## a-InGaO (In:Ga = 1:5), Ga atom (bonded to 4 O; 3.67 Å from the defect) at interstitial H (charge -1; as a hydroxyl; nearest metals Ga at 2.4 Å, Ga at 2.7 Å, In at 2.7 Å, Ga at 2.8 Å and In at 3.2 Å)
LAK on r2SCAN geometries results
remark: such values missed their lab check; a learned potential made the glass; it may ionize in a larger cell; metals trap two of the electrons, and in HSE06 such forms are almost never as stable as charge +1
quadrupole coupling C_Q of ⁷¹Ga: 32.3 MHz